DFT results

Q: What does r2SCAN+SOC give for the (010) surface of PtLaMg2 [#63] (10.3-Å-thick slab)?
A: The work function is 2.67 eV.

Task: estimate the HSE12s result for a two-dimensional crystal of Mo4NbSSe9 [#8] (1L) (remark: doubtful).
Answer: work function 5.80 eV

Q: What does TM give for the (11-20) surface of AlB2-type Ga2Ba (13.1-Å-thick slab)?
A: The work function is 3.06 eV.

Q: What does r2SCAN+D3(BJ)-ATM give for the (110) surface of V3AsN [#63] (5.9-Å-thick slab)?
A: The work function is 3.86 eV.

Task: estimate the DFT (r2SCAN) result for the (100) surface of Mn2V6Ti [#12] (13.2-Å-thick slab).
Answer: work function 4.12 eV

Task: estimate the DFT (LDA) result for the (110) surface of AlZnCa4 [#123] (13.0-Å-thick slab).
Answer: work function 3.19 eV

Q: What does DFT (r2SCAN) give for the (100) surface of Ni5Fe4 [#139] (3.8-Å-thick slab)?
A: The work function is 3.99 eV.

Q: What does N12 give for the (001) surface of In4Ag [#87] (9.8-Å-thick slab) (remark: doubtful: the cells may differ in a second way, such as a distortion that only some of them made, so their differences needn't come from the stated change)?
A: The work function is 3.62 eV.

Task: estimate the vdW-DF3-opt2 result for the (010) surface of Sc5S6 [#12] (10.9-Å-thick slab).
Answer: work function 3.69 eV

Q: What does DFT (LDA) give for the (11-20) surface of Al3NbTi2 [#164] (6.8-Å-thick slab)?
A: The work function is 4.27 eV.

Task: estimate the DFT-PBEsol result for a (11-20) film of BaAg2Al (about 11 Å thick (on the ordered crystal's own axes), with Li for the outermost Ag).
Answer: work function 3.06 eV

Q: What does optB88-vdW give for the (110) surface of ZnPt2Si2 [#12] (8.2-Å-thick slab)?
A: The work function is 4.93 eV.

Q: What does DFT (LDA) give for the (101) surface of Al4Zn4Mg5 [#87] (11.3-Å-thick slab)?
A: The work function is 3.98 eV.

Q: What does r2SCAN+rVV10+SOC give for a two-dimensional crystal of Sn2Te3 [#166] (1L) (remark: doubtful)?
A: The work function is 4.90 eV.

Q: What does HSEsol give for the (10-10) surface of BiPd2 [#189] (20.0-Å-thick slab)?
A: The work function is 4.51 eV.

Q: What does DFT (r2SCAN) give for the (010) surface of Al6Co5Fe [#65] (18.0-Å-thick slab)?
A: The work function is 4.85 eV.

Q: What does DFT (r2SCAN) give for the (110) surface of Ru2ZrSc [#225] (6.8-Å-thick slab)?
A: The work function is 4.33 eV.

Q: What does r2SCAN+SOC give for the (010) surface of WSi2C3 [#44] (19.1-Å-thick slab)?
A: The work function is 5.33 eV.

Task: estimate the hybrid DFT (HSE06) result for the (10-11) surface of IrRh4 [R-3m] (9.3 Å film).
Answer: work function 4.90 eV

Task: estimate the DFT (r2SCAN) result for the (010) surface of Ni2ZrMg [#38] (10.1-Å-thick slab).
Answer: work function 3.77 eV

Q: What does DFT-PBEsol give for the (100) surface of SnPtRuSc [#119] (8.6-Å-thick slab)?
A: The work function is 4.05 eV.

Q: What does HISS give for the (010) surface of SnRuLa3 [#11] (7.2-Å-thick slab)?
A: The work function is 2.14 eV.

Q: What does DFT (r2SCAN) give for the (0001) surface of V3C2 [#167] (4.6-Å-thick slab)?
A: The work function is 5.30 eV.

Q: What does hybrid DFT (HSE06) give for the (100) surface of BaScSi [P4/nmm] (4.8 Å film) (remark: doubtful)?
A: The work function is 2.62 eV.